Simulation summary

r²SCAN+SOC run on AlNS2Cl6 (space group P21/m) finished: r2SCAN gap with SOC = 2.05 eV
r²SCAN run on LaCuGe (space group No. 109) finished: reflectance at 450 nm = 40 %, reflectance at 550 nm = 44 %, reflectance at 633 nm = 46 %, reflectance at 650 nm = 46 %
r²SCAN run on CaMn2C2 (space group No. 139) finished: imaginary part of the dielectric constant due to interband transitions at 3 eV = 6.4, imaginary part of the dielectric constant due to interband transitions at 5 eV = 8.8
r²SCAN+rVV10 run on Rb2BiNpS4 (space group No. 10) finished: shortest Np–S distance = 2.83 Å, shortest Bi–S distance = 2.86 Å, shortest Rb–S distance = 3.30 Å
r²SCAN run on Ca3PdGa3Si2 (space group No. 189) finished: free-carrier plasma frequency = 3.46 eV, Fermi-surface rms average of v_F = 5.62 ×10⁵ m/s, figure of merit ρ_0λ = 25.5 ×10⁻¹⁶ Ω m², minimum unscreened plasma frequency = 2.87 eV, max. plasma freq. = 3.72 eV, ρλ product along the best axis = 23.3 ×10⁻¹⁶ Ω m²
r²SCAN run on La3Si2O8Cl (space group No. 15) finished: K_0 = 108 GPa
r²SCAN run on Eu2PtSi3 (space group No. 191) finished: imaginary part of the dielectric constant due to interband transitions at 0.5 eV = 47, imaginary part of the dielectric constant due to interband transitions at 0.75 eV = 32, imaginary part of the dielectric constant due to interband transitions at 1 eV = 20, imaginary part of the dielectric constant due to interband transitions at 1.25 eV = 14, imaginary part of the dielectric constant due to interband transitions at 1.5 eV = 13, imaginary part of the dielectric constant due to interband transitions at 2 eV = 11
HSE run on PbBeSi2O6 (space group No. 15) finished: theoretical bandgap energy = 4.86 eV